Simulation summary

Compound  Symmetry  Case  Functional  Remark  Result
monoclinic FeNbTe2  P2_1/c, No. 14  -  r2SCAN+rVV10  -  density 7.05 g/cm³; energy above competing phases 50 meV/atom; cohesive energy 4.54 eV/atom; states at Fermi level 0.27 per eV per atom
(221)-oriented orthorhombic Mn2Pt5Ga surface  Cmmm, No. 65  -  DFT-r2SCAN  -  work function 5.04 eV
K5Te3  I4/m  -  DFT-r2SCAN  -  formation energy -1.18 eV/atom
monoclinic Na2Ti4O9  C2/m, No. 12  -  r2SCAN+DMFT at 600 K  -  magnetic ions' share of the states at the poorer edge of the gap by DMFT, taken as 0 if there is no gap or a wide band sets it 0.00 %
hexagonal ZrFe6Ge6  P6/mmm, No. 191  -  DFT-r2SCAN  -  magnetic moment 0.00 μB/atom
hexagonal TiFeAs  P-62m, No. 189  -  DFT-r2SCAN  -  bulk modulus 154 GPa
(132)-oriented orthorhombic Sc2Ni3Ge5 surface  Cmc2_1, No. 36  nonmagnetic calculation  DFT-r2SCAN  -  surface energy 1.05 J/m2
half-Heusler LiZnSb  -  -  DFT-r2SCAN  -  calculated band gap 1.23 eV
(001)-oriented orthorhombic Nd2ThSi4 surface  Immm, No. 71  -  DFT-r2SCAN  -  work function 2.50 eV
(001)-oriented orthorhombic Na2PtSe2 surface  Cmc2_1, No. 36  -  r2SCAN+rVV10  -  surface energy 0.32 J/m2
BaYCuFeO5  P4mm  -  DFT-r2SCAN  -  volume 12.8 Å³/atom
orthorhombic BaGdCuTe3  Cmcm, No. 63  -  DFT-r2SCAN  the magnetic order is undecided  largest atomic moment 7.02 μB; magnetisation 0.00 T; lead of parallel spins over the best other order -1 meV per magnetic atom